(110)-oriented orthorhombic ordered Ge0.5Si0.5O2 surface [C222_1, #20], 15.0 Å film | DFT-PBEsol | valence band maximum below the vacuum level 8.31 eV
cassiterite (tin(IV) oxide), (100) facet, 4.8 Å film | DFT-PBEsol | valence band maximum below the vacuum level 8.06 eV [measured: SnO2 (P42/mnm): ionisation energy = 8.6 eV]